We ran rigid-ion Morse (force field) on BaSiO3 (Amm2, #38) and found that its bulk modulus K is 92 GPa.